Calculated properties

HISS+SOC predicts that tetragonal barium selenate (BaSeO4) in I4_1/amd, tetragonal (using the SrSeO4 cell parameters) has a calculated minimum direct band gap of 7.638 eV.
r2SCAN50 gives tetragonal MgPb2S2Se in I4/mmm, tetragonal (at p = 2 GPa) a calculated minimum direct band gap of 3.526 eV.